Simulation summary

formula	symmetry	system	functional	mean atomic volume [Å3/atom]
Cs2FeBrF6	I4/mmm	+1.2% uniaxial strain along [110]	DFT (PBEsol)	20
TiTaRe3	Fmm2	-1.2% biaxial strain in the (001) plane	PET-MAD-S 1.6 (machine-learned potential)	15